r2SCAN+U predicts that GaAlV2O6 [R3] has an elastic constant (C15) of 0.3 GPa. DFT-r2SCAN gives TiMnPt2 [P4/mmm] an elastic constant (C11) of 277 GPa, an elastic constant (C12) of 156 GPa, an elastic constant (C13) of 139 GPa, an elastic constant (C33) of 331 GPa, an elastic constant (C44) of 101 GPa and an elastic constant (C66) of 96.0 GPa.